- wolframite-type manganese(II) molybdate: DFT (PBEsol) electronic permittivity 20.2